According to optB88-vdW//rev-vdW-DF2, RuH2(PF3)2(ads) → RuH(PF3)2(ads) + H(ads) on the Ru(0001) surface (remark: the same calculation in rev-vdW-DF2 missed its lab check; a ligand is bound by another atom than usual) has an activation energy from the adsorbed reactant of 0.18 eV.